First-principles data

[one-shot HSE06 on r²SCAN+rVV10 orbitals and geometries] unsupported (111) nanosheet comprising 5 cationic layers of m-ZrO2 (P21/c), after adsorption of 3 NH3 per 49 Å² on each of the two surfaces (remark: not checked against measurements; sensitive to the arrangement of H): change in ionization potential relative to the bare film (from the bulk VBM, averaged over both surfaces) = -2.68 eV
[one-shot HSE06 on r²SCAN+rVV10 orbitals and geometries] a free-standing (110) film of 4 cation layers cut from tetragonal (P42/nmc) HfO2, indexed on a 3.6 × 3.6 × 5.2 Å cell, with 2 H2O taken up on each face per 26 Å² cell (remark: not checked against measurements; the bare film was held to its symmetry; sensitive to the arrangement of H): change in ionization potential relative to the bare film (from the bulk VBM, averaged over both surfaces) = -2.52 eV
[one-shot HSE06 on r²SCAN+rVV10 orbitals and geometries] unsupported (111) nanosheet comprising 3 cationic layers of m-Hf0.5Zr0.5O2 (P21/c), cations ordered in alternating Hf and Zr planes, 4 H2O per surface, in-plane cell area 49 Å² (remark: not checked against measurements; sensitive to the arrangement of H): change in ionization potential relative to the bare film (from the bulk VBM, averaged over both surfaces) = -0.96 eV